Computed values

Compound & Symmetry & Theory & Remark & Energy of mixing ΔE$_{mix}$ (reference states: PtCu$_{5}$ and CoCu$_{5}$, both in space group Cmmm) [meV atom⁻¹] \\
\hline
Cu$_{10}$PtCo & C2/m & TM & doubtful: it includes the strain energy of another functional's geometry & 0.997 \\